Task: estimate the r2SCAN+rVV10 result for zb-BeO:Zn with Zn on 50% of cation sites (stress-free, one quasi-random Be24Zn24O48 cell).
Answer: volume per cation site 18.04 Å³